Compound, Space group, Case, Functional, Remark, Result
Li3CuCr2F12, #147, -, PBE+U, -, formation energy -2.79 eV per atom
Fe3CoPt3Ni5, #25, -, r2SCAN, -, net spin moment 1.34 μ_B/atom
CdI2-type MgI2, -, ε_biax = -1.2% in the (0001) plane, PBE+D3(BJ), without LO-TO splitting, maximum zone-center phonon frequency (no LO-TO splitting) 274 cm-1
MoRuN2, #58, -, PBE, "doubtful: the cells may differ in a second way, such as a distortion that only some of them made, so their differences needn't come from the stated change", volume per atom 9.9 Å3/atom